Task: estimate the HSE06@PBE result for disodium disilicate (Ccc2) (-0.5% biaxial strain in the (001) plane).
Answer: theoretical smallest direct gap 6.413 eV

Q: What does PBE give for Cd2MgO6Zn3 (C222)?
A: The lattice parameter along the a axis is 4.800 Å, the b lattice parameter is 14.34 Å, the cell length c is 4.796 Å, the crystallographic density Dx is 5.444 g/cc, the average nearest-neighbor distance is 2.041 Å and the shortest Mg nearest-neighbour distance is 1.995 Å.

Task: estimate the MACE-MPA-0 (machine-learned potential) result for zinc blende gallium monophosphide.
Answer: HV (empirical estimate) 6.224 GPa, polycrystalline longitudinal sound velocity 5.811 km s⁻¹, polycrystalline shear wave velocity 3.209 km s⁻¹ and elastic Debye temperature θD 386.6 K
Experiment gives it a Knoop hardness of 945 kgf/mm² (sphalerite, 25 g load), a longitudinal speed of sound of 6.32 km/s (298 K), a transverse speed of sound of 3.75 km/s and a Debye temperature of 446 K (sphalerite).

Task: estimate the MS2 result for GePt2Si (Pmn2_1).
Answer: density of states within about 0.2 eV of the Fermi energy 0.229 states/eV per atom